Calculated properties

## adsorbate-free W(110), band of the symmetric W-O stretch of O bonded to C and two W (mixed with the Mo-C stretch of C bonded to Mo and O; 2 modes per cell) at the reacting site after the step Mo(CO)6 → Mo(CO)5* + CO*, 1.1 nm² supercell
DFT-PBEsol results
remark: such values missed their lab check in r2SCAN+rVV10; the product may have lower forms
intensity-weighted centroid of the harmonic frequencies: 431 1/cm

## zinc-blende GaSb (space group F-43m, #216), O-on-Sb substitution, charge +1, C3v symmetry, local vibrational mode: the 3rd highest of 3, in a phonon gap
DFT (r2SCAN) results
remark: its lab check passed, but had no case like this
wave number within the harmonic approximation: 176 1/cm
ω<sub>harm</sub> (64-site cell, 1 k-point): 176 1/cm
harmonic wavenumber after ¹⁶O → ¹⁸O isotopic substitution of the defect's oxygen: 174 1/cm

## cubic O<sub>3</sub>Y<sub>2</sub> (space group Ia-3, #206), N-on-O substitution paired with a vacancy on the Y sublattice, charge +2, C1 symmetry, local vibrational mode: the 3rd highest of 3
HSE06 at r2SCAN's lattice results
remark: its lab check passed, but had no case like this
wave number within the harmonic approximation: 831 1/cm

## surface-hydroxylated α-Al<sub>2</sub>O<sub>3</sub>(0001) with bridge-bonded OH at an areal density of 15.3 nm⁻², band of the twist of CH2 bonded to two C (one mode per cell) at the reacting site after the step O-H* + Si(nPr)Cl3 → O-Si(nPr)Cl2* + HCl, 1.4 nm² supercell
DFT-PBEsol results
remark: such values missed their lab check in r2SCAN+rVV10; the product may have lower forms
wave number (harmonic): 1269 1/cm